crystal & system & functional & remark & result \\
\hline
MoBr4/Si2Cl6/H2 thermal ALD of Mo3Si (dosed in that order) on Si-terminated Mo3Si(110) & doses: 10 Pa for 2 s then 100 Pa for 10 s then 100 Pa for 10 s, with 5 s purges & a mean-field microkinetic model on optB88-vdW//rev-vdW-DF2 (worse than guessing on published processes) & this model missed its lab check; growth from the precursor alone may be false; self-limited growth, off the film's composition; the amount may depend on the film's assumed reach & net number of Mo atoms deposited per unit area per cycle at 400 °C 3.8 atoms/nm²; net number of Si atoms deposited per unit area per cycle at 400 °C 0.59 atoms/nm² \\
thermal atomic layer deposition of MoSi2 from MoCl4, followed by Si2Cl6 and then H2, on the Si-terminated (112) surface of tetragonal MoSi2 & doses: 10 Pa for 2 s then 100 Pa for 10 s then 100 Pa for 10 s, with 5 s purges & a mean-field microkinetic model on optB88-vdW//rev-vdW-DF2 (worse than guessing on published processes) & this model missed its lab check; some by-products' volatility is assumed; etching; that may be false, as this functional puts deposition too far uphill; the amount may depend on the film's assumed reach & net number of Mo atoms deposited per unit area per cycle at 400 °C -2.2 atoms/nm²; net number of Si atoms deposited per unit area per cycle at 400 °C -4.5 atoms/nm² \\
plasma-free ALD of Mo metal on Mo(321) by successive pulses of Mo(C6H6)2, O3 and H2 & doses: 10 Pa for 2 s then 100 Pa for 10 s then 100 Pa for 10 s, with 5 s purges & a mean-field microkinetic model on optB88-vdW//rev-vdW-DF2 (worse than guessing on published processes) & this model missed its lab check; every site acts as a step edge in the model; the precursor already loosens a ligand as it lands; the model has no sink for the precursor's carbon, so any that stays limits growth; saturation is unsure, as dense layers rebuild the surface; self-limited growth & net number of Mo atoms deposited per unit area per cycle at 400 °C 3.1 atoms/nm² \\